{"formula": "Ti4AlO2S", "sg": "P-6m2", "xc": "DFT (r2SCAN)", "density of electronic states g(E) within roughly 0.2 eV on either side of the Fermi level [states/eV per atom]": 0.582}
{"formula": "Nb2Ru", "sg": "#123", "xc": "DFT-LDA", "density of electronic states g(E) within roughly 0.4 eV on either side of the Fermi level [states/eV per atom]": 0.964}
{"formula": "lithium thioindate (LiInS2)", "sg": "#166", "xc": "TM", "remark": "doubtful", "directionally averaged hole effective mass (harmonic mean) [m_0]": 0.719}
{"formula": "MgZn2CdTe2Se2", "sg": "Pm", "xc": "hybrid DFT (HSE06)", "highest Gamma-point phonon wavenumber of the calculated cell [1/cm]": 263.5}
{"formula": "BaPdSb", "sg": "#187", "xc": "PET-OMat-S (machine-learned potential)", "bulk modulus K [GPa]": 49}
{"formula": "In2O3", "sg": "R-3", "case": "+1.5% shear strain between [11-20] and [1-100]", "xc": "DFT-LDA", "calculated lowest direct band-gap energy E_dir [eV]": 1.178, "measured": "unstrained In2O3 (bixbyite, Ia-3): band gap = 2.9 eV"}
{"formula": "AuCuIn4Sc6", "sg": "#139", "case": "+1.5% (001) biaxial strain", "xc": "DFT (r2SCAN)", "calculated bandgap energy [eV]": 0.00}
{"formula": "Nb6IrPt", "sg": "Pm-3", "xc": "RPA@r²SCAN", "alloy formation enthalpy from the Pm-3n parent compounds Nb3Pt and Nb3Ir [meV per atom]": 0.320}
{"formula": "CaISbSr", "sg": "#160", "xc": "DFT (PBEsol)", "formation enthalpy [eV per atom]": -1.37}
{"formula": "tin niobate (SnNb2O6)", "sg": "#15", "case": "-3.6% [100] uniaxial strain", "xc": "r²SCAN+D3(BJ)", "static relative permittivity": 62.2}
{"formula": "MoSi2-type AlAu2", "sg": "#139", "case": "+1% (001) biaxial strain", "xc": "DFT-LDA", "density of electronic states g(E) within roughly 0.2 eV on either side of the Fermi level [states/eV per atom]": 0.238, "⟨vF⟩ [10⁵ m/s]": 11.68, "E_strained − E_unstrained [meV per atom]": 1.689, "mean in-plane normal stress in the tension-positive convention [GPa]": 1.596}
{"formula": "Be2Zn3Se5", "sg": "R3m", "xc": "DFT (r2SCAN)", "formation enthalpy [eV per atom]": -0.84}